{"compound": "InCu3O2", "space_group": "R-3m", "system": "(0001) slab, 13.1 Å thick layer", "method": "PBE", "electron affinity (EA) [eV]": 3.92}
{"compound": "KAlTe2", "space_group": "I4/mcm", "system": "(101) slab, 8.0 Å thick layer", "method": "PBEsol", "electron affinity (EA) [eV]": 2.78}
{"compound": "Hf3ZrSe8", "space_group": "P2/m", "system": "sheet, 2 layers", "method": "rev-vdW-DF2", "electron affinity (EA) [eV]": 5.31}
{"compound": "wurtzite AgBr", "space_group": "P63mc", "system": "(11-20) surface, 13.1 Å film", "experiment": "AgBr (Fm-3m): electron affinity 3.5 eV (p-type)", "method": "PBE", "electron affinity (EA) [eV]": 4.56}
{"compound": "zinc-blende MgSe", "space_group": "F-43m", "system": "(110) surface, 4.2 Å film", "method": "HSE06@PBE", "electron affinity (EA) [eV]": 3.09}
{"compound": "InGa2PAs2", "space_group": "P3m1", "system": "(11-20) surface, 10.3 Å film", "method": "PBE0", "electron affinity (EA) [eV]": 3.55}
{"compound": "ZnTiO2Cl2", "system": "two-dimensional crystal", "method": "HSE06", "remark": "doubtful", "electron affinity (EA) [eV]": 4.95}
{"compound": "In5P2As2Sb", "space_group": "I-4m2", "system": "(100) slab, 8.6 Å thick layer", "method": "PBE", "electron affinity (EA) [eV]": 3.68}
{"compound": "Cr3AlO4Cl4", "space_group": "Amm2", "system": "two-dimensional crystal, 1 layer thick", "method": "r2SCAN", "remark": "doubtful", "electron affinity (EA) [eV]": 4.73}
{"compound": "AlVC2", "space_group": "P63mc", "system": "(10-10) slab, 14.3 Å thick layer", "method": "PBEsol", "electron affinity (EA) [eV]": 5.15}
{"compound": "ZrSnS4", "space_group": "Imma", "system": "(110) surface, 10.3 Å film", "method": "HSE06@PBE", "electron affinity (EA) [eV]": 4.81}
{"compound": "BiNbS2Se2", "space_group": "Pm", "system": "sheet, 2 layers", "method": "HSE06", "remark": "doubtful", "electron affinity (EA) [eV]": 5.14}